[r2SCAN] CaPd₃ (I4/mmm, tetragonal): formation energy per atom = -0.51 eV atom⁻¹
[VASP (PBEsol, Makov-Payne)] O in Al12Ga36N48: ε(+/−) depth = -0.708 eV, optical ionization energy = 0.617 eV
[r2SCAN+rVV10] YGaHf2Se6 (P-31m): formation energy per atom = -1.45 eV atom⁻¹
[r2SCAN] ZnSc2O4 (Fd-3m): magnetization M = 0.00 μB per atom
[VASP (PBEsol with hybrid band edges)] GaSb, doped with 10^17.8 cm⁻³ Zn, grown at 400 °C with anion share 0.6 and 10^−1 bar of hydrogen, annealed at 400 °C: log₁₀(p/cm⁻³) = 17.81, log₁₀(compensating charge density/cm⁻³) = 12.22, log10 of the solubility limit in cm⁻³ = 20.01, dopant chemical potential relative to saturation = -0.667 eV
[r2SCAN] B₃RhS₃(021) surface (Cm, monoclinic) (remark: may be polar): surface formation energy = 1.11 J/m^2
[VASP (PBEsol, Makov-Payne)] three-coordinated O vacancy next to the Mg dopant in ZrO₂ (Δμ(O) = −4.5 eV): thermal trap depth (1st electron) = 0.348 eV, effective correlation energy U_eff = 0.508 eV, BE = 1.57 eV
[r2SCAN+U] BiMnSbO6 (P312): magnetization M = 0.00 μB per atom
[r2SCAN] Ir₃Rh (Pm3̄m, cubic): magnetization M = 0.00 μB per atom
[r2SCAN+rVV10] K2BeO2 (P21/c): D_calc = 2.55 g cm⁻³, E_coh per atom = 4.33 eV atom⁻¹
[r2SCAN] KLuO2 (R-3m): D_calc = 6.72 g cm⁻³, ΔE vs. competing phases = -166 meV per atom, E_coh per atom = 5.73 eV atom⁻¹
[r2SCAN, against HSE06's band edges] K2Pb2O3 (I213), N on O's site: energy of the defect's acceptor level (E_VBM = 0) = 0.91 eV, depth ΔE of the deepest defect level from the closer of E_c and E_v = 0.91 eV
[r2SCAN+rVV10] CsInS2 (C2/c): formation energy per atom = -1.14 eV atom⁻¹
[PBE] Br–Si(O)–S–Si–H dimer under a strain of +1%: steric and strain contribution to the energy = 0.89 eV per dimer, ionization energy = 5.41 eV
[r2SCAN] beta-NbRu: magnetization M = 0.24 μB per atom
[r2SCAN+rVV10] Cl₄MgRb₂ (I4/mmm, tetragonal): volume per atom = 28.2 Å3/atom
[r2SCAN] CoDyGa₄Si (P4/mmm, tetragonal): D_calc = 7.54 g cm⁻³, ΔE vs. competing phases = 109 meV per atom, DOS at E_F = 0.39 per eV per atom
[VASP (PBE)] BN (2H polytype, 30 µm layer, dopant conc. 2E+15 cm⁻³): breakdown voltage = 11200 V, field at which an electron creates 10⁴ electron–hole pairs per centimetre travelled = 8.79 MV/cm, impact ionization (II) threshold for holes = 7.24 eV
[r2SCAN] PdRhTe2 (Pmma): D_calc = 9.20 g cm⁻³, E_coh per atom = 3.87 eV atom⁻¹, DOS at E_F = 0.692 per eV per atom
[HSE06, with the vacuum from r2SCAN] NPThZn(0001) surface (R3̄m, rhombohedral): IP (HSE06) = 5.01 eV, HSE06 electron affinity = 3.20 eV
[r2SCAN+rVV10] GdIO (P4/nmm, tetragonal): computed lowest direct bandgap = 3.55 eV
[a learned potential, on slabs that it relaxed and DFT didn't] ZnO (P42/mnm): ⟨γ⟩_Wulff (MLIP-relaxed slabs, not DFT-relaxed) = 1.05 J/m^2, area fraction of the dominant facet family in the Wulff shape (MLIP-relaxed slabs, no DFT relaxation) = 57 %, flatness of the Wulff construction from slabs optimized with a machine-learned interatomic potential and not with DFT = 1, equilibrium morphology elongation (slabs optimised with an ML potential, not with DFT) = 1.52, sphericity of the equilibrium crystal shape from slabs relaxed with a machine-learning potential rather than DFT = 0.87
[r2SCAN+rVV10] Ag₂S₄W(001) surface (I4̄2m, tetragonal): valence band maximum below the vacuum level = 5.82 eV
[VASP (PBE)] VV⁰ with Ge at a back site in 3C-SiC strained by (−2%, +2%, −2%): zero-field splitting D = 1537 MHz, ZFS parameter E = 105 MHz